Formula, Symmetry, Method, Formation energy [eV/atom]
chalcopyrite CuBSe₂, I-42d, r2SCAN+rVV10, -0.19